We ran LDA on a La1 Mg1 Si1(110) slab (No. 109) (7.7 Å thick film) and found that its surface energy per unit area is 1.09 J m⁻².
When a Si4 Ta1 W1(100) slab (No. 12) (16.0 Å thick film) is calculated with PBE (remark: doubtful: it includes the strain energy of another functional's geometry), the surface energy per unit area is 2.21 J m⁻².